According to RPBE, In2AlGaP2As2 [Pm] has a computed band gap of 0.21 eV.
According to PBE+D3(BJ), NaAg2SbS4 [I-42m] has a mean electron mass of 0.16 m_e.
According to GGA-PBEsol, SnSi2 [Cm] has a lattice constant a of 17.89 Å, a lattice constant b of 4.101 Å, a lattice constant c of 8.207 Å, a density of 3.965 g/cm³, a mean distance to the nearest neighbour of 2.426 Å and a β of the conventional cell of 103.3 °.
At the r²SCAN level, a (100) slab of TiNbO$_4$ [I$\bar{4}$m2] (3.9 Å thick film) (remark: doubtful) shows a net moment of 0.00 μB/atom.